Calculated properties

Task: estimate the r²SCAN shifted to the HSE06 gap result for ZrZnPN [R-3m].
Answer: theoretical onset above band gap 1.21 eV, onset of direct absorption at 10 per μm 2.50 eV, direct absorption at 589 nm 5.5 per μm and efficiency of an ideal solar cell 0.5 μm thick by direct absorption 5.5 %

Task: estimate the r²SCAN+rVV10 shifted to the HSE06 gap result for Sr6AsP2N [P21/c, #14].
Answer: theoretical onset above band gap 0.18 eV, onset of direct absorption at 10 per μm 2.34 eV, direct absorption at 589 nm 3.7 per μm and efficiency of an ideal solar cell 0.5 μm thick by direct absorption 26.6 %

Task: estimate the r²SCAN shifted to the HSE06 gap result for OsYCa2O6 [P21/c, #14].
Answer: theoretical onset above band gap 0.48 eV, onset of direct absorption at 10 per μm 3.02 eV, direct absorption at 589 nm 0.00 per μm and efficiency of an ideal solar cell 0.5 μm thick by direct absorption 5.3 %

Q: What does r²SCAN+rVV10 shifted to the HSE06 gap give for Rb5PSe4F2 [Amm2, #38]?
A: The theoretical onset above band gap is 0.40 eV, the onset of direct absorption at 10 per μm is 4.00 eV, the direct absorption at 589 nm is 0.00 per μm and the efficiency of an ideal solar cell 0.5 μm thick by direct absorption is 3.4 %.

Q: What does r²SCAN shifted to the HSE06 gap give for Sc2TmLi3Se6 [C2/m, #12] (remark: 4f levels left out)?
A: The theoretical onset above band gap is 0.88 eV, the onset of direct absorption at 10 per μm is 3.16 eV, the direct absorption at 589 nm is 0.00 per μm and the efficiency of an ideal solar cell 0.5 μm thick by direct absorption is 2.9 %.

Q: What does r²SCAN+rVV10 shifted to the HSE06 gap give for americium(II) iodide (AmI2) [P21/c, #14]?
A: The theoretical onset above band gap is 0.14 eV, the onset of direct absorption at 10 per μm is 2.74 eV, the direct absorption at 589 nm is 0.00 per μm and the efficiency of an ideal solar cell 0.5 μm thick by direct absorption is 11.6 %.

Q: What does r²SCAN+rVV10 shifted to the HSE06 gap give for C6H4Ag2AsNO6 [P21, #4]?
A: The theoretical onset above band gap is 0.46 eV, the onset of direct absorption at 10 per μm is 3.65 eV, the direct absorption at 589 nm is 0.15 per μm and the efficiency of an ideal solar cell 0.5 μm thick by direct absorption is 10.5 %.

Q: What does r²SCAN+rVV10 shifted to the HSE06 gap give for Ni3Rb2Se4 [Fmmm, #69]?
A: The theoretical onset above band gap is 0.46 eV, the onset of direct absorption at 10 per μm is 2.55 eV, the direct absorption at 589 nm is 0.30 per μm and the efficiency of an ideal solar cell 0.5 μm thick by direct absorption is 14.6 %.

Task: estimate the r²SCAN+rVV10 shifted to the HSE06 gap result for RaTl2O2 [R-3m, #166].
Answer: theoretical onset above band gap 0.31 eV, onset of direct absorption at 10 per μm 2.94 eV, direct absorption at 589 nm 0.00 per μm and efficiency of an ideal solar cell 0.5 μm thick by direct absorption 12.8 %

Q: What does r²SCAN shifted to the HSE06 gap give for Cu3Er2CsS5 [Cmcm, #63] (remark: 4f levels left out)?
A: The theoretical onset above band gap is 0.35 eV, the onset of direct absorption at 10 per μm is 3.13 eV, the direct absorption at 589 nm is 0.00 per μm and the efficiency of an ideal solar cell 0.5 μm thick by direct absorption is 7.8 %.

Task: estimate the r²SCAN shifted to the HSE06 gap result for CrMnK3O8 [R3m, #160].
Answer: theoretical onset above band gap 0.13 eV, onset of direct absorption at 10 per μm 2.26 eV, direct absorption at 589 nm 0.043 per μm and efficiency of an ideal solar cell 0.5 μm thick by direct absorption 11.7 %

Q: What does r²SCAN+rVV10 shifted to the HSE06 gap give for palladium phosphide sulfide (PdPS) [Pbcn, #60]?
A: The theoretical onset above band gap is 0.19 eV, the onset of direct absorption at 10 per μm is 2.39 eV, the direct absorption at 589 nm is 3.8 per μm and the efficiency of an ideal solar cell 0.5 μm thick by direct absorption is 20.2 %.

Task: estimate the r²SCAN shifted to the HSE06 gap result for Y3AuS6 [P-1].
Answer: theoretical onset above band gap 0.19 eV, onset of direct absorption at 10 per μm 2.16 eV, direct absorption at 589 nm 6.9 per μm and efficiency of an ideal solar cell 0.5 μm thick by direct absorption 25.0 %

Q: What does r²SCAN+U shifted to the HSE06 gap give for CsAgNiF5 [Imma]?
A: The theoretical onset above band gap is 0.18 eV, the onset of direct absorption at 10 per μm is 2.56 eV, the direct absorption at 589 nm is 0.53 per μm and the efficiency of an ideal solar cell 0.5 μm thick by direct absorption is 17.9 %.

Q: What does r²SCAN shifted to the HSE06 gap give for TlGeAsO6 [P312, #149]?
A: The theoretical onset above band gap is 0.42 eV, the onset of direct absorption at 10 per μm is 4.39 eV, the direct absorption at 589 nm is 0.00 per μm and the efficiency of an ideal solar cell 0.5 μm thick by direct absorption is 6.3 %.

Task: estimate the r²SCAN shifted to the HSE06 gap result for PuCuBaS3 [Cmcm, #63].
Answer: theoretical onset above band gap 0.38 eV, onset of direct absorption at 10 per μm 1.91 eV, direct absorption at 589 nm 8.3 per μm and efficiency of an ideal solar cell 0.5 μm thick by direct absorption 23.0 %

Q: What does r²SCAN shifted to the HSE06 gap give for RhRaF6 [R-3m, #166]?
A: The theoretical onset above band gap is 0.08 eV, the onset of direct absorption at 10 per μm is 2.44 eV, the direct absorption at 589 nm is 0.00 per μm and the efficiency of an ideal solar cell 0.5 μm thick by direct absorption is 7.4 %.

Task: estimate the r²SCAN+rVV10 shifted to the HSE06 gap result for Tl2GeS3 [P-1, #2].
Answer: theoretical onset above band gap 0.39 eV, onset of direct absorption at 10 per μm 2.91 eV, direct absorption at 589 nm 0.00 per μm and efficiency of an ideal solar cell 0.5 μm thick by direct absorption 9.7 %

Task: estimate the r²SCAN+rVV10 shifted to the HSE06 gap result for PuNaRbBr6 [P-31c, #163].
Answer: theoretical onset above band gap 0.07 eV, onset of direct absorption at 10 per μm 3.02 eV, direct absorption at 589 nm 0.00 per μm and efficiency of an ideal solar cell 0.5 μm thick by direct absorption 12.5 %

Q: What does r²SCAN+rVV10 shifted to the HSE06 gap give for Cd2SeS [I-42d]?
A: The theoretical onset above band gap is 0.04 eV, the onset of direct absorption at 10 per μm is 3.09 eV, the direct absorption at 589 nm is 4.3 per μm and the efficiency of an ideal solar cell 0.5 μm thick by direct absorption is 25.7 %.

Task: estimate the r²SCAN shifted to the HSE06 gap with spin–orbit coupling result for dicalcium plumbide (Ca2Pb) [Pnma, #62].
Answer: theoretical onset above band gap 0.61 eV, onset of direct absorption at 10 per μm 1.24 eV, direct absorption at 589 nm 68 per μm and efficiency of an ideal solar cell 0.5 μm thick by direct absorption 1.9 %

Q: What does r²SCAN+U shifted to the HSE06 gap give for Fe3Sr4O10 [P-1, #2]?
A: The theoretical onset above band gap is 0.04 eV, the onset of direct absorption at 10 per μm is 1.02 eV, the direct absorption at 589 nm is 19 per μm and the efficiency of an ideal solar cell 0.5 μm thick by direct absorption is 27.3 %.

Task: estimate the r²SCAN shifted to the HSE06 gap result for ZrLa2N2Se2 [I4/mmm, #139].
Answer: theoretical onset above band gap 0.05 eV, onset of direct absorption at 10 per μm 2.89 eV, direct absorption at 589 nm 3.8 per μm and efficiency of an ideal solar cell 0.5 μm thick by direct absorption 29.0 %

Task: estimate the r²SCAN shifted to the HSE06 gap result for Ru2ZnSr3O9 [P-3m1, #164].
Answer: theoretical onset above band gap 0.23 eV, onset of direct absorption at 10 per μm 3.00 eV, direct absorption at 589 nm 0.00 per μm and efficiency of an ideal solar cell 0.5 μm thick by direct absorption 6.6 %